DFT results

| crystal | space group | system | theory | remark | result |
|---|---|---|---|---|---|
| one Pd atom on free-standing monolayer h-BN with a six-atom hole (one ring) | - | - | RPBE on r²SCAN+rVV10 geometries | the same calculation in r2SCAN+rVV10 missed its lab check | −ΔE_ads at the most stable site, relative to the free atom 4.90 eV; energy at the most stable site relative to an adatom on the pristine sheet -4.42 eV |
| As_2O≡Ga• centre near the interface of Al2O3 on Ga-terminated GaAs(001) | - | 0.5 Å into the GaAs from interface 2, the lower cation-terminated (001) face of GaAs against Al2O3, total charge +1, reaction: Ga-H + H in a bond of the channel → bare Ga + H2 | HISS + transition-state theory with a kT/h prefactor | one path at one site in one model; the bonds that change differ from those named; the reactants have a lower arrangement; not checked against measurements | log10 of the zero-point-energy-corrected forward reaction frequency in Hz (s⁻¹) at 125 °C 2.7; log10 of the zero-point-energy-corrected forward reaction frequency in Hz (s⁻¹) at 400 °C 7.1 |
| monoclinic HfO2, space group P21/c, with Y on 6.25% and Nb on 6.25% of cation sites | - | clamped to the polar phase's (001) plane at +2% biaxial strain, in its own lowest orientation, one quasi-random Hf28Y2Nb2O64 cell | LDA | not checked against measurements | pseudocubic short-axis length 5.081 Å; middle pseudocubic lattice parameter 5.089 Å; longest pseudocubic lattice constant 5.293 Å |
| Al adatom on freestanding 1H-MoS2 (monolayer) with one Mo atom substituted by Re | - | at the transition state for passing through | r²SCAN+rVV10 | - | nearest-neighbor Al–Mo distance 2.59 Å; sheet distortion energy (E_dist) 6.33 eV |
| gas-phase reaction InMe2(NHEt) → InMe2(NH2) + C2H4 | - | - | CCSD(T)//PBE0-D3(BJ) | not checked against measurements | enthalpy of activation at 298 K (one step) 265.2 kJ mol⁻¹ |
| gaseous RuCpEt(CO) | - | name: carbonyl(cyclopentadienyl)(ethyl)ruthenium | ωB97M-V without VV10//ωB97X-D3(BJ) | - | magnitude of the dipole moment 2.46 D |
| EI fragmentation Ga(CF3)3 + e⁻ → [CF3]⁺ + Ga(CF3)2 + 2e⁻ (gas phase) | - | - | PBE0-D3(BJ)//ωB97X-D3(BJ) | not checked against measurements | thermochemical threshold Eth(0 K) 11.85 eV |
| aqueous cleavage of the Si-O bond of Si(OH)2-O in the ring Si(OH)2O(SiH2O)4 (a cluster model of SiO2) by water | - | 3 further explicit waters, in pure water, associative path | LC-ωPBE-D3(BJ)/SMD//B3LYP-D4 | this method missed its lab check; the change with temperature is unreliable | lg(k/s⁻¹) per bond from Eyring theory in pure H2O at 80 °C -0.3; lg(k/s⁻¹) per bond from Eyring theory in pure H2O at 160 °C 0.2 |
| a-In–Ga–Zn–O with cation ratio In:Ga:Zn = 4:2:3 | - | Ga atom (neighbours O at 1.81, 1.83 and 1.85 Å; H at 1.64 Å; nearest metal Ga at 2.99 Å; 1.63 Å from the defect) at an O vacancy holding one H (charge +1; as H on metal; the missing O was bonded to 2 In and 1 Ga; nearest metals Ga at 1.6 Å, In at 2.1 Å, In at 2.9 Å, In at 3.1 Å and Ga at 3.2 Å) | r2SCAN | not checked against measurements; a learned potential made the glass; without the cell's charged background, about 0.2 eV higher per unit of positive charge; with the core hole its sign may differ | Ga 1s BE shift (initial state only) vs. mean Ga BE of the defect-free film 0.36 eV; Ga 1s binding energy shift without final-state effects, relative to the same atom in the absence of the defect 0.36 eV |
| F on O's site in amorphous InGaZnO4 of low density (5.24 g/cm³) | - | at an O site originally bonded to Ga at 1.82 Å, Ga at 1.89 Å, Zn at 2.03 Å, Fermi level at the conduction band minimum, against ½F2 and ½O2 | HSE06 | a learned potential made the glass; not checked against measurements; one site in one model; includes a lasting rearrangement of the glass | defect formation energy, q = -1 0.28 eV |
| a 5-layer stack of BN in Ab Ba Ac Ca Ac stacking | - | sites lettered from the bottom, anions in capitals | r²SCAN+rVV10 | not checked against measurements | VB maximum position w.r.t. the vacuum above the slab (at 0.95 of the Γ→K segment) -5.969 eV; layer-projected weight of the valence band maximum (VBM) on layer 1 from the bottom 62 %; layer-projected weight of the valence band maximum (VBM) on layer 2 from the bottom 38 %; layer-projected weight of the valence band maximum (VBM) on layer 3 from the bottom 1 %; layer-projected weight of the valence band maximum (VBM) on layer 4 from the bottom 0.00 %; layer-projected weight of the valence band maximum (VBM) on layer 5 from the bottom 0.00 % |
| unsupported 6-cation-layer ZrO2 (100) slab cleaved from the monoclinic P21/c phase | - | with 1 HCl taken up on each face per 28 Å² cell | r²SCAN+rVV10 | not checked against measurements | bulk-referenced out-of-plane strain between cation planes 1 and 2 (labeled from the surface, two-face average) 0.2 %; bulk-referenced out-of-plane strain between cation planes 2 and 3 (labeled from the surface, two-face average) 0.2 %; bulk-referenced out-of-plane strain between cation planes 3 and 4 (labeled from the surface, two-face average) 0.0 % |
| reaction BBr2(SH)(g) + e⁻ → BBr(SH)⁺(g) + Br(g) + 2e⁻ | - | - | ωB97M-V//ωB97X-D3(BJ) | not checked against measurements | thermochemical threshold Eth(0 K) 11.22 eV |
| zinc-blende InAs | F-43m | O on As's site, charge +1, no free-carrier scattering | HSE06 (partly with r²SCAN force constants) + T-matrix and Boltzmann transport | the same calculation in r2SCAN missed its lab check on dopants that give free carriers; the defect's scattering is probably a little low | defect density required to reduce the lattice thermal conductivity by 10% at 300 K 1.5e+18 cm⁻³; defect density required to reduce the lattice thermal conductivity by 50% at 300 K 3.7e+19 cm⁻³ |
| step c-[CH(O)CH2CH2CHCHCH](ad) → chd(ad) + O(ad) on the (111) facet of Rh | - | chd: 1,3-cyclohexadiene | RPBE//rev-vdW-DF2 | - | energy barrier for the surface reaction from the adsorbed initial state 0.72 eV |
| GeAsSe | Pnna | interstitial Co | HSE06 | a lower state may be missing; less sure for a partly filled d or f shell; this method missed its lab check | trap level Et − Ev (1+/2+) 0.86 eV; trap depth Ec − Et (1+/2+) 1.45 eV; trap level Et − Ev (1-/1+) 1.98 eV; trap depth Ec − Et (1-/1+) 0.33 eV |
| atomic H adsorbed on bare α-Al2O3(1-102) | - | coverage 0.82 per nm² | r²SCAN+rVV10 | - | surface distortion energy 1.72 eV; ΔE_int of the deformed adsorbate and slab -2.51 eV; change in nonlocal dispersion energy on adsorption -0.06 eV; adsorption ΔZPE 0.31 eV; highest harmonic vibrational frequency of the adsorbate 3187 1/cm |
| the reaction Ru(acac)3* → Ru(acac)2* + acac* on Ru(10-15) | - | acac: acetylacetonate | rev-vdW-DF2 | the barrier may be too low, as DFT didn't follow the whole path; the barrier may be far too high, as the path may not begin at the reactant's lowest pose | length of the breaking Ru-O bond in the transition state 2.79 Å; transition-state imaginary-mode wavenumber with immobile slab atoms, sign dropped 95 1/cm; total net Bader charge of the adsorbed species in the TS geometry -1.65 e; ΔZPE‡ (forward) -0.09 eV |
| layered hexagonal AlN doped with 33.3 cat% In, held flat | - | stress-free, one quasi-random Al32In16N48 cell | PBEsol | not checked against measurements | energy difference from the wurtzite phase, E − E_wurtzite 317.5 meV per formula unit |
| H interstitial in amorphous In-Ga-O (In:Ga = 1:1) | - | mean over samples | DD-PBE0 + transition-state theory with r²SCAN prefactors | a learned potential made the glass; the activation energy is too high, to judge by measurements | log10 D (cm²/s) at 100 °C, EF at the CBM, with trapping in charge state -1 -20.8; log10 D (cm²/s) at 200 °C, EF at the CBM, with trapping in charge state -1 -16.6; log10 D (cm²/s) at 300 °C, EF at the CBM, with trapping in charge state -1 -13.9; log10 D (cm²/s) at 400 °C, EF at the CBM, with trapping in charge state -1 -11.9 |
| gas-phase electron-impact dissociative ionization e + AlH2(PH3) → AlH2⁺ + PH3 + 2e | - | - | ωB97M-V//ωB97X-D3(BJ) | not checked against measurements | thermochemical threshold Eth(0 K) 7.46 eV |
| GaN | P6_3mc | wurtzite structure, in shear on (0001) along [1-100], other stresses relaxed | r2SCAN | - | minimum phonon frequency over q-points commensurate with a small supercell at a shear strain of 31.5% (excluding acoustic modes at Γ, imaginary given as negative) 1.34 THz |
| amorphous Ga2O3 | - | O atom (bonded to 3 Ga; 3.01 Å from the defect) at interstitial H (charge -1; as a hydroxyl; nearest metals Ga at 2.4 Å, Ga at 2.7 Å, Ga at 2.8 Å, Ga at 2.9 Å and Ga at 3.1 Å) | r2SCAN | not checked against measurements; a learned potential made the glass; metals trap two of the electrons, and in HSE06 such forms are almost never as stable as charge +1; without the cell's charged background, about 0.2 eV higher per unit of positive charge; with the core hole its sign may differ | O 1s BE shift (initial state only) vs. mean O BE of the defect-free film -0.17 eV; O 1s binding energy shift without final-state effects, relative to the same atom in the absence of the defect -0.04 eV |
| non-crystalline TiO2 with 4.1 surface OH groups per square nanometer | - | reaction O-H* + Hf(MeCp)2Me(OMe) → O-Hf(MeCp)2Me* + MeOH (Hf(MeCp)2Me(OMe) = methoxo(methyl)bis(methylcyclopentadienyl)hafnium), 1.46 nm² cell | HSE06-D3(BJ)//r²SCAN+rVV10 | not checked against measurements; one patch of a glass that a learned potential made | ΔE, separated reactants → adsorbed products -1.69 eV; reaction energy between isolated reactants and isolated products -1.50 eV; reaction energy for desorption of the gaseous product 0.18 eV |
| MgF2(110) | - | reaction Mg* + 2 F* + Hhfac(g) → Mg vacancy + MgF(hfac)(g) + HF(g) at a top Mg atom (originally bonded to 5 F), 1.58 nm² cell | HSE06-D3(BJ)//r²SCAN+rVV10 | r2SCAN+rVV10 missed its lab check on which materials etch | overall energy of reaction per atom etched 5.02 eV |
| gas-phase ion-pair formation e⁻ + TaF5(PMe3) → TaF5⁻ + PMe3⁺ + e⁻ | - | - | B2GP-PLYP-D3(BJ)//ωB97X-D3(BJ) | not checked against measurements | thermochemical threshold Eth(0 K) 7.97 eV |
| reaction Al(EtCp)(CH3)2* → Al(EtCp)(CH3)* + CH3* on Al/Ni-terminated NiAl(110) | - | - | harmonic transition-state theory on RPBE//rev-vdW-DF2 | - | log10 of the reverse rate coefficient in s⁻¹ per surface site at 300 °C, for unit coverages of the reacting species 8.9; log10 of the reaction probability per incident gas molecule at 300 °C -13.9 |
| amorphous SiO2 with 4.1 OH per nm² | - | reaction O-H* + Mo(PhEt)2 → O-Mo(PhEt)(PhEt·H)* (Mo(PhEt)2 = bis(ethylbenzene)molybdenum) at a full inhibitor layer of bis(dimethylamino)dimethylsilane (bound by SiMe2(NMe2)2 + H* → SiC4H12N* + C2H7N; 2.1 per nm²), less one molecule per cell,, 1.45 nm² cell | rev-vdW-DF2//r²SCAN+rVV10 | not checked against measurements; a lower path may exist; a spectator ligand has slipped on or left its metal; an unconfirmed saddle; one patch of a glass that a learned potential made; the reference layer relaxed to a lower form; the slab has a lower form | apparent barrier (transition state vs. separated reactants) 1.76 eV; activation energy Ea referenced to the adsorbed state 2.61 eV; shift of the transition-state energy by the inhibitor, inhibited less uninhibited surface, each at its best site 1.81 eV |
| gas-phase dissociative electron attachment e⁻ + AlCpH2 → AlH2⁻ + Cp | - | - | r²SCAN-D4//ωB97X-D3(BJ) | not checked against measurements | thermochemical threshold Eth(0 K) 2.32 eV |
| Si0.5Ge0.5(100) (2×1) reconstruction with one Cl on each atom of the dimers | - | etch step (*Ge)(*Si)SiCl2 + Cl(g) → (*Si)SiCl3 + *Ge• (Cl• breaking the Si-Ge back bond, from the Si side; once the site has reacted with 1 Cl2), 1.22 nm² cell | HSE06-D3(BJ)//r²SCAN+rVV10 | this method missed its lab check on barriers; includes the strain of a crowded layer; its electronic state is in doubt; one random arrangement of the alloy; semilocal DFT tends to lower or remove radicals' barriers; the saddle covers only a later part of the step; the saddle covers only part of the step | reverse barrier 0.97 eV |
| amorphous In-Zn-O with In:Zn = 1:3 | - | Zn atom (with a share of the trapped electrons; neighbours O at 1.98, 2.04 and 2.07 Å; nearest metal Zn at 2.60 Å; 1.79 Å from the defect) at an O vacancy (charge 0; the missing O was bonded to 1 In and 3 Zn; nearest metals Zn at 1.8 Å, Zn at 1.8 Å, Zn at 1.8 Å, In at 2.2 Å and Zn at 3.1 Å) | r2SCAN | not checked against measurements; a learned potential made the glass; includes a lasting rearrangement of the glass; with the core hole its sign may differ | Zn 1s BE shift (initial state only) vs. mean Zn BE of the defect-free film 0.89 eV; Zn 1s binding energy shift without final-state effects, relative to the same atom in the absence of the defect 0.72 eV |
| monoclinic HfO2 | - | H-F pair (H(i)–F(O)), on the O site with 3 Hf neighbours at a mean 2.08 Å, net spin 1 μB at charge +1 and 0 μB at charge 0, in a metastable form at charge 0 | DD-r²SCAN + one-dimensional multiphonon theory with HSE06 coupling | one charge is never the lowest (negative U); a lower electronic state was found; near or past the s-wave limit, so it only shows fast capture; such values missed their lab check badly, and real capture can be far faster | electron capture cross section by direct multiphonon emission at 300 K for the defect in charge state +1 1.3e-12 cm² |